{"formula": "amorphous Al₂O₃ with 7.2 OH per 100 Å² of surface", "case": "reaction O-H* + AlMe2(OiPr) → O-AlMe2* + iPrOH (AlMe2(OiPr) = isopropoxodimethylaluminium), 1.11 nm² cell", "xc": "r2SCAN+rVV10", "remark": "an unconfirmed saddle; one patch of a glass that a learned potential made; the slab has a lower form", "q_B(reacting Al, TS) from Bader charge analysis [e]": 2.47}